First-principles data

compound	symmetry	method	shear modulus [GPa]	Young's modulus [GPa]
K₂ZnGe₃	P6/mmm	r²SCAN	24	59
YCo₄Ge₂	P4₂/mnm	GGA-PBEsol	88	226